1. (10-10) face of GaN with one F adsorbed on each topmost Ga site and one H on each topmost N site, etch step *NH + HF(g) → F (on 1 Ga) + *NH-H (HF splitting its H-F bond), supercell cross-section 0.99 nm²: r2SCAN+rVV10 (remark: charges from the smooth valence density) Bader charge of the reacting Ga atom at the transition state 1.77 e, Bader charge of the reacting N atom at the transition state -1.58 e, Bader charge of the reacting F atom at the transition state -0.74 e, Bader charge of the reacting H atom at the transition state 0.61 e
2. hydroxylated β-Ga2O3(010), with 5.8 terminal OH and 5.8 bridging OH per nm², etch step *Ga + *OH + HF(g) → *Ga-F + H2O(g) (HF turning OH into H2O), supercell cross-section 1.37 nm²: r2SCAN+rVV10 (remark: charges from the smooth valence density) Bader charge of the reacting Ga atom at the transition state 1.99 e, Bader charge of the reacting O atom at the transition state -1.29 e, Bader charge of the reacting F atom at the transition state -0.80 e, Bader charge of the reacting H atom at the transition state 0.71 e